First-principles data

HSE06's gap, shifted by Allen-Heine-Cardona theory (PBEsol) and a learned potential's expansion (of a structure that only it relaxed) run on MoO6Sc2 in P4_2/mnm finished: calculated energy gap (T = 300 K) = 2.56 eV